Calculated properties

Q: What does DFT (r2SCAN) give for TiMnKS3 [P-1]?
A: The net magnetic moment μ is 0.00 μB/atom.

Task: estimate the DFT (r2SCAN) result for Gd4B2N5 [C2/m].
Answer: net magnetic moment μ 0.00 μB/atom

Task: estimate the DFT (r2SCAN) result for Ti4CaSe8 [R-3m].
Answer: net magnetic moment μ 0.00 μB/atom

Q: What does r2SCAN+U give for Cs2V2O9P2 [P-1]?
A: The net magnetic moment μ is 0.00 μB/atom.

Q: What does r2SCAN+rVV10 give for PtY8P3Te4 [R-3m]?
A: The net magnetic moment μ is 0.07 μB/atom.

Q: What does r2SCAN+rVV10 give for NpB4H16 [P42/nmc]?
A: The net magnetic moment μ is 0.14 μB/atom.

Q: What does r2SCAN+rVV10 give for GdH2Cl [R-3m]?
A: The net magnetic moment μ is 0.00 μB/atom.

Q: What does DFT (r2SCAN) give for V3Al [P4/mmm]?
A: The net magnetic moment μ is 0.00 μB/atom.

Task: estimate the DFT (r2SCAN) result for KNpF5 [C2/c].
Answer: net magnetic moment μ 0.00 μB/atom

Task: estimate the r2SCAN+rVV10 result for Bi2EuSrCs2 [P-4m2].
Answer: net magnetic moment μ 0.00 μB/atom

Q: What does r2SCAN+rVV10 give for C3H7O8Yb [P-1]?
A: The net magnetic moment μ is 0.05 μB/atom.

Task: estimate the DFT (r2SCAN) result for IrRuCr4 [F-43m].
Answer: net magnetic moment μ 0.00 μB/atom